Simulation summary

1. Ag2CdSiSe4 in I-42m: PBE0 (remark: doubtful) calculated band gap 2.0 eV
2. Mo4IrRhNi2 in P4/mmm: r2SCAN meta-GGA bulk modulus 282 GPa
3. Y2In3GaN6 in P4mm, under 5 GPa pressure: GGA-PBEsol density of states within about 0.4 eV of the Fermi level 0.185 states/eV per atom
4. RbNa2Tl3I6 in C2/m: HSE06 hybrid DFT formation energy -1.2 eV/atom
5. ScVNO in P4/mmm, lattice parameters set to LuVNO values: GGA-PBEsol calculated band gap 0.0 eV
6. B6As5Sb in Cm, +2% equibiaxial strain in (001), other strain components zero: HSE06 hybrid DFT mean distance to the nearest neighbour 2.099 Å, shortest distance from As to its first shell of neighbours 2.048 Å, longest distance from As to its first shell of neighbours 2.158 Å
7. Mn3Cr5Fe3Si5 in R3m: r2SCAN meta-GGA (remark: doubtful) spin polarisation near the Fermi level 36.77 %, largest spin moment on one atom 2.989 μB
8. CrPS2 in C2/m: r2SCAN+rVV10 calculated band gap 0.0 eV
9. BaSrSbCl in R3m: GGA-PBEsol formation energy -1.6 eV/atom
10. Mg3Ni2PdGa3 in P-6, +1% uniaxial strain along [11-20]: r2SCAN meta-GGA calculated band gap 0.0 eV
11. MnRh2In in P4/mmm, ε_biax = -1% in the (001) plane: r2SCAN meta-GGA calculated band gap 0.0 eV
12. Co5In2Ni in R3m: WC spin polarisation near the Fermi level -63.27 %, largest spin moment on one atom 1.848 μB